According to transition-state theory on CCSD(T)//PBE0-D3(BJ) with Lindemann falloff, the gas-phase reaction Al(dmap)(CH3)2 → Al(CH3N(CH2)CH2CH(CH3)O)(CH3) + CH4 (dmap: 1-dimethylamino-2-propoxide) (remark: the same calculation in ωB97M-V missed its lab check on main-group rates) has a common logarithm of the gas-phase rate coefficient in s⁻¹ at 300 °C, N2 pressure 100 Pa of -10.0. At the r²SCAN+rVV10 + harmonic transition-state theory on rescaled rev-vdW-DF2 geometries and vibrations level, inward transport of atomic carbon at the silicon-terminated (112) facet of WSi2 in its tetragonal form (θ_C = 1.2 atoms/nm², lowest surface minimum → lowest subsurface minimum ≤ 2.15 Å deep) (remark: not checked against measurements; a lower route may have been missed) shows a log₁₀(k/s⁻¹) at 200 °C of -0.6, a log₁₀(k/s⁻¹) at 300 °C of 1.8 and a log₁₀(k/s⁻¹) at 400 °C of 3.5. According to RPBE + harmonic transition-state theory on rescaled rev-vdW-DF2 geometries and vibrations, inward transport of atomic chlorine at the NiSi2 (111) facet terminated by silicon (θ_Cl = 2.0 atoms/nm², lowest surface minimum → lowest subsurface minimum ≤ 2.58 Å deep) (remark: not checked against measurements; a lower route may have been missed; rough, as the saddle is mainly a motion of other atoms; the saddle leads to a state with a displaced host atom) has a log₁₀(k/s⁻¹) at 200 °C of -51.8, a log₁₀(k/s⁻¹) at 300 °C of -40.7 and a log₁₀(k/s⁻¹) at 400 °C of -32.9. At the rev-vdW-DF2 + harmonic transition-state theory level, outward diffusion of B at the Al/Sc-terminated Al3Sc(111) surface (1.1 B atoms/nm², from its most stable site 2.15 to 4.3 Å deep to that up to 2.15 Å deep) (remark: not checked against measurements; a host atom moved far off its site) shows a log₁₀(k/s⁻¹) at 200 °C of -1.5, a log₁₀(k/s⁻¹) at 300 °C of 0.9 and a log₁₀(k/s⁻¹) at 400 °C of 2.7. According to transition-state theory on r²SCAN+rVV10, the reaction Si-CH3 + HF → Si-F + CH4 of one molecule with one Si-CH3 bond in porous organosilica glass (SiCOH) with Me/Si = 2/3 (simulation cell: Si27C18O45H54) (site selected as typical, Si–C distance 1.83 Å, first shell of 3 O and 1 C for the attacked Si, 3 H and 1 Si for the leaving C, Si–C–neighbor angles 110°, 110°, 112°) (remark: not checked against measurements; the glass is a bond-switching model; may be several orders of magnitude too high; no tunnelling or back reaction) has a log10 of the rate constant in s⁻¹ from the pre-reaction complex at 25 °C of -17.7 and a log10 of the rate in s⁻¹, normalized per bond, at the equilibrium gas loading for 1 bar and 25 °C of -18.1. According to rev-vdW-DF2 + harmonic transition-state theory, near-surface diffusion of N deeper into Al/Ni-terminated NiAl(110) (1.4 N nm⁻², initial state: lowest-energy site ≤ 2.15 Å deep, final state: lowest-energy site 2.15–4.3 Å deep) (remark: not checked against measurements) has a log₁₀(k/s⁻¹) at 200 °C of 2.3, a log₁₀(k/s⁻¹) at 300 °C of 4.2 and a log₁₀(k/s⁻¹) at 400 °C of 5.5. According to transition-state theory on r²SCAN+rVV10, the reaction Si-H + HF → Si-F + H2 of one molecule with one Si-H bond in amorphous SiCN:H with a hydrogen content of 21 at.% (simulation cell Si46N32C26H28) (at one 1.49 Å Si–H bond selected for a low transition-state energy, attacked Si coordinated by 1 H, 1 N and 2 C, leaving H by 1 Si) (remark: not checked against measurements; the glass is a bond-switching model; other bonds change too; this glass's gap and easiest reactions may be those of defects; the highest of 2 saddles; a higher saddle may lie on the way; no tunnelling or back reaction) has a log10 of the rate constant in s⁻¹ from the pre-reaction complex at 400 °C of 7.9, a log10 of the rate in s⁻¹, normalized per bond, at the equilibrium gas loading for 1 bar and 400 °C of 4.0, a log10 of the rate constant in s⁻¹ from the pre-reaction complex at 900 °C of 10.0 and a log10 of the rate in s⁻¹, normalized per bond, at the equilibrium gas loading for 1 bar and 900 °C of 4.8. According to RPBE + harmonic transition-state theory on rescaled rev-vdW-DF2 geometries and vibrations, inward transport of atomic fluorine at the CoSi2 (111) facet terminated by silicon (4.0 at./nm² of adsorbed F (2 per simulation cell), weakest-bound atom migrating from the shallower (≤ 2.58 Å) to the deeper (2.58–5.16 Å) subsurface region, most stable site in each, others as surface spectators) (remark: not checked against measurements; the thin clean slab is slightly more stable with its upper planes slid; metastable, as a structure with a displaced host atom lies lower; a whole plane shifted sideways, so it may depend on the slab's size; a lower minimum on the outer side makes the barrier from there higher; the saddle leads to a state with a displaced host atom) has a log₁₀(k/s⁻¹) at 200 °C of 6.7, a log₁₀(k/s⁻¹) at 300 °C of 7.7 and a log₁₀(k/s⁻¹) at 400 °C of 8.5. At the transition-state theory on ωB97M(2)//PBE0-D3(BJ) with Lindemann falloff level, the gas-phase reaction Al(C2H5)2(hfac) → AlH(C2H5)(hfac) + C2H4 (hfac: hexafluoroacetylacetonate) (remark: the same calculation in ωB97M-V missed its lab check on main-group rates) shows a common logarithm of the gas-phase rate coefficient in s⁻¹ at 300 °C, N2 pressure 100 Pa of -7.3. At the rev-vdW-DF2 + harmonic transition-state theory level, inward diffusion of C at the Ir(111) surface (1.7 C atoms/nm², from its most stable site up to 2.15 Å deep to that 2.15 to 4.3 Å deep) shows a log₁₀(k/s⁻¹) at 200 °C of -19.1, a log₁₀(k/s⁻¹) at 300 °C of -13.5 and a log₁₀(k/s⁻¹) at 400 °C of -9.6. According to r²SCAN+rVV10 + harmonic transition-state theory on rescaled rev-vdW-DF2 geometries and vibrations, outward diffusion of Cl at the Al-terminated RuAl(100) surface (1.4 Cl atoms/nm², from its most stable site 2.15 to 4.3 Å deep to that up to 2.15 Å deep) (remark: not checked against measurements; the saddle leads to a state with a displaced host atom) has a log₁₀(k/s⁻¹) at 200 °C of 1.6, a log₁₀(k/s⁻¹) at 300 °C of 3.6 and a log₁₀(k/s⁻¹) at 400 °C of 5.0. According to transition-state theory on PBE0-D3(BJ) with Lindemann falloff, the gas-phase reaction Al(CH3CH(CH2)CH3)2(CH3) → AlH(CH3CH(CH2)CH3)(CH3) + CH3C(CH2)CH3 (remark: the same calculation in ωB97M-V missed its lab check on main-group rates; the saddle lies below the separated products) has a common logarithm of the gas-phase rate coefficient in s⁻¹ at 300 °C, N2 pressure 100 Pa of 3.5. According to transition-state theory on r²SCAN+rVV10, the reaction Ti-O + HF → Ti-F + H-O of one molecule with one Ti-O bond in TiO2 glass (one site chosen for a low-lying TS, d(Ti–O) = 1.78 Å, ∠Ti–O–Ti = 131°, 5 O on the attacked Ti, 2 Ti on the leaving O) (remark: not checked against measurements; a learned potential made the glass; other bonds change too; may be several orders of magnitude too high; the search is unsure in glasses with a metal; includes the molecule's move from another atom, where it may react more easily; the attacked bond doesn't fully break; no tunnelling or back reaction) has a log10 of the rate constant in s⁻¹ from the pre-reaction complex at 25 °C of 11.6. According to r²SCAN+rVV10 + harmonic transition-state theory on rescaled rev-vdW-DF2 geometries and vibrations, nitrogen ingress at the (111) face of copper (2.0 N nm⁻², initial state: lowest-energy site ≤ 2.15 Å deep, final state: lowest-energy site 2.15–4.3 Å deep) has a log₁₀(k/s⁻¹) at 200 °C of -7.4, a log₁₀(k/s⁻¹) at 300 °C of -3.9 and a log₁₀(k/s⁻¹) at 400 °C of -1.4. According to transition-state theory on r²SCAN-D4//PBE0-D3(BJ) with Lindemann falloff, the gas-phase reaction AlHI2 → AlI + HI (remark: the same calculation in ωB97M-V missed its lab check on main-group rates) has a common logarithm of the gas-phase rate coefficient in s⁻¹ at 300 °C, N2 pressure 100 Pa of -8.5. According to transition-state theory on r²SCAN+rVV10, the reaction Si-Si + H2O → Si-OH + H-Si of one molecule with one Si-Si bond in Si52N56H16 supercell representing Si-rich amorphous SiN:H with 13 at% H (reaction at one typical bond 2.58 Å long, with 3 N and 1 Si around the attacked silicon and 3 N and 1 Si around the outgoing one, whose remaining bonds lie 100°, 117° and 123° from the reacting bond) (remark: not checked against measurements; the glass is a bond-switching model; other bonds change too; may be several orders of magnitude too high; the highest of 2 saddles; no tunnelling or back reaction) has a log10 of the rate constant in s⁻¹ from the pre-reaction complex at 25 °C of -8.4 and a log10 of the rate in s⁻¹, normalized per bond, at the equilibrium gas loading for 1 bar and 25 °C of -21.5.